AFQMC on cohesion (against r2SCAN+rVV10) gives zinc-blende CdSe a correction by AFQMC to the cohesive energy of -0.14 eV per atom. AFQMC on cohesion (against r2SCAN) predicts that monoclinic SrAlSiN3 (P2_1, monoclinic) has a correction by AFQMC to the cohesive energy of 0.01 eV per atom. AFQMC on cohesion (against r2SCAN) predicts that rhombohedral NaIO3 (R3m, rhombohedral) has a correction by AFQMC to the cohesive energy of 0.00 eV per atom. AFQMC on cohesion (against r2SCAN) predicts that monoclinic RbNaCdO2 (C2/m, monoclinic) has a correction by AFQMC to the cohesive energy of -0.01 eV per atom. AFQMC on cohesion (against r2SCAN) predicts that orthorhombic BaGeN2 (Cmce, orthorhombic) has a correction by AFQMC to the cohesive energy of 0.02 eV per atom. AFQMC on cohesion (against r2SCAN) gives Mg2ZnAs2 (P3m1) a correction by AFQMC to the cohesive energy of -0.06 eV per atom. AFQMC on cohesion (against r2SCAN+rVV10) predicts that tetragonal CsBrO4 (I4_1/amd, tetragonal) has a correction by AFQMC to the cohesive energy of -0.11 eV per atom. AFQMC on cohesion (against r2SCAN+rVV10) gives monoclinic Rb2Mg2S3 (C2/m, monoclinic) a correction by AFQMC to the cohesive energy of -0.10 eV per atom. AFQMC on cohesion (against r2SCAN) gives rhombohedral ScAl(BO3)2 (R-3, rhombohedral) a correction by AFQMC to the cohesive energy of -0.04 eV per atom. AFQMC on cohesion (against r2SCAN) predicts that triclinic SrAs2S4 (P1, triclinic) has a correction by AFQMC to the cohesive energy of 0.04 eV per atom. AFQMC on cohesion (against r2SCAN+rVV10) gives CaAgBi (P63mc) a correction by AFQMC to the cohesive energy of -0.30 eV per atom. AFQMC on cohesion (against r2SCAN+rVV10) predicts that rhombohedral ZnAlSbTe (R3m, rhombohedral) has a correction by AFQMC to the cohesive energy of -0.08 eV per atom. AFQMC on cohesion (against r2SCAN) predicts that defect chalcopyrite MgGa2Se4 has a correction by AFQMC to the cohesive energy of 0.07 eV per atom. AFQMC on cohesion (against r2SCAN) predicts that Mg3N2 (P-3m1) has a correction by AFQMC to the cohesive energy of -0.06 eV per atom. AFQMC on cohesion (against r2SCAN) predicts that rhombohedral Na2Sn(BO3)2 (R-3, rhombohedral) has a correction by AFQMC to the cohesive energy of -0.02 eV per atom. AFQMC on cohesion (against r2SCAN) gives orthorhombic CaB2C6 (Fmm2, orthorhombic) a correction by AFQMC to the cohesive energy of -0.16 eV per atom. AFQMC on cohesion (against r2SCAN) predicts that rhombohedral Sr2O(CN2) (R-3m, rhombohedral) has a correction by AFQMC to the cohesive energy of -0.09 eV per atom. AFQMC on cohesion (against r2SCAN) predicts that rhombohedral MgSn(BO3)2 (R-3, rhombohedral) has a correction by AFQMC to the cohesive energy of -0.03 eV per atom. AFQMC on cohesion (against r2SCAN) gives Li2CdGeS4 (I-4) a correction by AFQMC to the cohesive energy of 0.10 eV per atom. AFQMC on cohesion (against r2SCAN+rVV10) gives triclinic RbSeS4 (P-1, triclinic) a correction by AFQMC to the cohesive energy of -0.10 eV per atom. AFQMC on cohesion (against r2SCAN) predicts that tetragonal Cu2InBS4 (I-4, tetragonal) has a correction by AFQMC to the cohesive energy of 0.02 eV per atom. AFQMC on cohesion (against r2SCAN) predicts that alpha-MgCl2 (R-3m) has a correction by AFQMC to the cohesive energy of 0.05 eV per atom. AFQMC on cohesion (against r2SCAN) gives cubic GaAs a correction by AFQMC to the cohesive energy of 0.09 eV per atom. AFQMC on cohesion (against r2SCAN) predicts that cubic LiTl2InF6 (Fm-3m, cubic) has a correction by AFQMC to the cohesive energy of 0.04 eV per atom. AFQMC on cohesion (against r2SCAN) gives trigonal AlSiO3 (P-31m, trigonal) a correction by AFQMC to the cohesive energy of 0.02 eV per atom. AFQMC on cohesion (against r2SCAN+rVV10) predicts that tetragonal LiGaSnSe4 (I-4, tetragonal) has a correction by AFQMC to the cohesive energy of -0.05 eV per atom. AFQMC on cohesion (against r2SCAN) gives tetragonal BaCuSF (P4/nmm, tetragonal) a correction by AFQMC to the cohesive energy of -0.11 eV per atom. AFQMC on cohesion (against r2SCAN) gives orthorhombic BaSiN2 (Cmce, orthorhombic) a correction by AFQMC to the cohesive energy of 0.00 eV per atom. AFQMC on cohesion (against r2SCAN) gives monoclinic YP5 (P2_1/m, monoclinic) a correction by AFQMC to the cohesive energy of 0.15 eV per atom. AFQMC on cohesion (against r2SCAN) predicts that monoclinic MgBe2Se3 (Cc, monoclinic) has a correction by AFQMC to the cohesive energy of 0.00 eV per atom. AFQMC on cohesion (against r2SCAN+rVV10) predicts that rhombohedral MgGa2Te2S2 (R-3m, rhombohedral) has a correction by AFQMC to the cohesive energy of -0.08 eV per atom. AFQMC on cohesion (against r2SCAN) predicts that hexagonal SrBe3O4 (P-62c, hexagonal) has a correction by AFQMC to the cohesive energy of -0.12 eV per atom.